DFT results

At the r2SCAN+rVV10 level, initially bare tetragonal SrTiO3(001), SrO-ended, after replacing 7.4 O per nm² by S (1.21 nm² supercell) (remark: a rebuilt layer, which a real surface needn't reach; from a provisional projection) shows a mean ICOHP of the intact back bonds to O before the modification (surface Ti bonded to 1 S of the added atoms) of -4.44 eV and a mean ICOHP of the intact back bonds to O after the modification (surface Ti bonded to 1 S of the added atoms) of -4.61 eV.
According to r2SCAN+rVV10, the HF/α-Al2O3(1-102) adsorption system (8.2 molecules nm⁻², initially clean surface) (1.22 nm² supercell) (remark: from a provisional projection) has a mean ICOHP of the intact back bonds to O before the modification (surface Al bonded to 1 F of the added atoms) of -5.00 eV and a mean ICOHP of the intact back bonds to O after the modification (surface Al bonded to 1 F of the added atoms) of -4.22 eV.